Computed values

Hf₆C₅ (R-3m), neutral vacancy on the hafnium sublattice (V_{Hf}) (site 3 of 3), 33-site supercell, μ_C at the C-rich limit by HSE06 hybrid DFT (remark: doubtful: it includes the strain energy of another functional's geometry) → formation enthalpy 3.6 eV
VSnS3Te (P3m1), neutral S interstitial, 24-atom cell, from the pure elements by r2SCAN+D3(BJ) → formation enthalpy 1.4 eV
Sc₅CSe₄ (I4/m), neutral carbon self-interstitial (Cᵢ), 30 atoms per supercell, pure elements as reference by r2SCAN+rVV10 → formation enthalpy -0.7 eV
Bi₂S₂Se, neutral vacancy on the bismuth sublattice (V_{Bi}) in a sheet, 35 atoms per supercell, pure elements as reference by r2SCAN meta-GGA → formation enthalpy 4.1 eV
GeSi₆C₆Sn (Cm), neutral vacancy on the silicon sublattice (V_{Si}) (site 5 of 6), 28 atoms per supercell, pure elements as reference by PET-OMat-S (machine-learned potential) → formation enthalpy 1.0 eV
Mg₅Al₉ (R-3m), neutral magnesium self-interstitial (Mgᵢ), 56-site supercell, μ_Mg at the Mg-rich limit by HSE06 hybrid DFT (remark: doubtful: it includes the strain energy of another functional's geometry) → formation enthalpy 0.9 eV
Pb₇S₂Se₃Te₂ (P-1), neutral vacancy on the lead sublattice (V_{Pb}) (next to 1 S and 5 Se), 28 atoms per supercell, pure elements as reference by HSE06 hybrid DFT (remark: doubtful: it includes the strain energy of another functional's geometry) → formation enthalpy 2.5 eV
Ti₅P₃ (P6₃/mcm), neutral vacancy on the titanium sublattice (V_{Ti}) (8-fold site), 32-site supercell, μ_P at the P-rich limit by PET-OMAD-S (machine-learned potential) → formation enthalpy -0.2 eV
Hf₂ZrTiS₈ (P3m1), neutral vacancy on the sulfur sublattice (V_{S}) (site 6 of 8), 36 atoms per supercell, pure elements as reference by SevenNet-l3i5+D3(BJ) (machine-learned potential) → formation enthalpy 2.0 eV
NbSi (P2₁3), neutral vacancy on the silicon sublattice (V_{Si}), 32-site supercell, μ_Si at the Si-rich limit by DFT (PBEsol) → formation enthalpy 3.2 eV
IrPtGe (F-43m), neutral Pt interstitial, 24-atom cell, from the pure elements by DFT (PBEsol) → formation enthalpy 2.1 eV
Ni₆InSb (P-6m2), neutral vacancy on the nickel sublattice (V_{Ni}) (site 2 of 2), 24 atoms per supercell, pure elements as reference by PET-OMat-S (machine-learned potential) → formation enthalpy 0.7 eV
In4Al3Sb7 (Cm), neutral Al vacancy (site 3 of 3), 42-atom cell, from the pure elements by SCAN+rVV10 (remark: doubtful: it includes the strain energy of another functional's geometry) → formation enthalpy 2.4 eV
Hf₂MoN₃ (P-6m2), neutral vacancy on the nitrogen sublattice (V_{N}) (site 2 of 3), 48 atoms per supercell, pure elements as reference by SG4 (remark: doubtful: it includes the strain energy of another functional's geometry) → formation enthalpy 1.2 eV
V₃Mo₂Rh (P4/mmm), neutral vacancy on the vanadium sublattice (v_{V}) (next to 4 Mo, 4 Rh and 6 V), 24 atoms per supercell, pure elements as reference by HSE06 hybrid DFT (remark: doubtful: it includes the strain energy of another functional's geometry) → formation enthalpy 2.8 eV
SrHOI (C2/m), neutral vacancy on the hydrogen sublattice (V_{H}), 32 atoms per supercell, pure elements as reference by HSE06 hybrid DFT (remark: doubtful: it includes the strain energy of another functional's geometry) → formation enthalpy 3.1 eV
SiGe (R3), neutral vacancy on the germanium sublattice (V_{Ge}) (next to 2 Ge and 2 Si), 32-site supercell, μ_Ge at the Ge-rich limit by DFT-LDA (remark: doubtful: it includes the strain energy of another functional's geometry) → formation enthalpy 1.6 eV
BaZrWN4 (P21/m), neutral N vacancy (site 2 of 3), 28-atom cell, from the pure elements by MS-PBEl (remark: doubtful: it includes the strain energy of another functional's geometry) → formation enthalpy 3.1 eV
Sc₂SnAs (R-3m), neutral scandium-on-arsenic antisite defect (Sc_{As}), 28 atoms per supercell, pure elements as reference by r2SCAN meta-GGA → formation enthalpy 6.2 eV
BaMg6Ga4 (P-6m2), neutral Mg vacancy (11-fold site), 33-atom cell, from the pure elements by r2SCAN meta-GGA → formation enthalpy 1.3 eV
La₅Rh₂Bi (Fmmm), neutral rhodium-on-bismuth antisite defect (Rh_{Bi}), 32 atoms per supercell, pure elements as reference by r2SCAN meta-GGA → formation enthalpy 1.5 eV
trigonal BaSi2 (P-3m1), neutral H interstitial, 27-atom cell, Ba-rich by DFT (PBEsol) → formation enthalpy -0.1 eV
NiBiSe (P2₁3), neutral bismuth-on-nickel antisite defect (Bi_{Ni}), 24 atoms per supercell, pure elements as reference by DFT-LDA (remark: doubtful: it includes the strain energy of another functional's geometry) → formation enthalpy 1.4 eV
InAl5P2Sb4 (P1), neutral P-on-Al antisite (site 5 of 5), 36-atom cell, from the pure elements by HSE06 hybrid DFT (remark: doubtful: it includes the strain energy of another functional's geometry) → formation enthalpy 2.4 eV